Simulation summary

[DFT-PBEsol] ordered AgAlSe₀.₅S₁.₅ [C2, #5], +3% (001) biaxial strain: calculated electronic band gap = 1.49 eV
[DFT-PBEsol] ordered Zn₀.₅Cd₀.₅O [P4/mmm, #123]: atomic volume = 11.6 Å³/atom
[DFT-r2SCAN] nickel manganese vanadium oxide (NiMnV₂O₇) [C2, #5]: net spin moment = 0.64 μ_B/atom
[rigid-ion Morse (force field)] ordered Mg₀.₅Zn₀.₅O [P3m1, #156], +1.5% (0001) biaxial strain: atomic volume = 12.1 Å³/atom
[DFT-HSE06] lead iodide (PbI₂), two-dimensional crystal: ionisation energy = 6.83 eV
[PET-MAD-S 1.6+D3(BJ) (machine-learned potential)] ZnBiAlS4 [I-4]: atomic volume = 24.1 Å³/atom
[DFT-PBEsol] ferroelectric LiNbO3 [R3c], -1.5% biaxial strain in the (10-10) plane: strain energy = 4.084 meV/atom, mean in-plane stress σ∥ (positive = tensile) = -3.859 GPa
[PET-OMat-S (machine-learned potential)] EuGaO3 [C2/m], -0.8% uniaxial strain along [100]: atomic volume = 14.3 Å³/atom
[DFT-r2SCAN] intermetallic CoCu [R3̄m, #166] (remark: doubtful: it includes the strain energy of another functional's geometry): E − E(P2/m) = -16.63 meV/atom
[DFT-r2SCAN] calcium palladium arsenide (CaPd₂As₂) [I4/mmm, #139], -1.5% (001) biaxial strain: N(E) within ~0.2 eV of EF = 0.382 states/eV per atom, strain energy = 3.359 meV/atom, mean in-plane stress σ∥ (positive = tensile) = -1.850 GPa
[DFT-PBEsol] YPt [Pnma], on the lattice of YNi: nearest-neighbor distance averaged over all atoms = 2.750 angstrom, mean distance d_avg of the 2 nearest atoms from the Pt site = 2.733 angstrom
[r2SCAN+D3(BJ)] AlB2As3 [P-3m1]: atomic volume = 16.6 Å³/atom
[mBJ] CdZn4S5 [I-4m2]: reciprocal of the direction-averaged inverse hole effective mass = 0.566 m_e
[DFT-PBE] intermetallic ZrVMn [Imma, #74]: cell parameter a = 5.061 angstrom, length of lattice vector b = 5.179 angstrom, lattice constant c = 7.058 angstrom, mass per unit volume = 7.076 g/cm³, nearest-neighbor distance averaged over all atoms = 2.655 angstrom, shortest Mn–neighbor distance in the first coordination shell = 2.528 angstrom
[PBE+D3(BJ)] vanadium tin selenide (VSnSe₄) [P3̄m1, #164], +3.6% [11̄00]/[0001] shear strain: nearest-neighbor distance averaged over all atoms = 2.610 angstrom, shortest Se–neighbor distance in the first coordination shell = 2.542 angstrom, distance from Se to its farthest first-shell neighbor = 2.695 angstrom
[PBE+U] gadolinium titanium fluoride (GdTi₂F₁₁) [Ibam, #72]: ΔHf = -3.85 eV atom⁻¹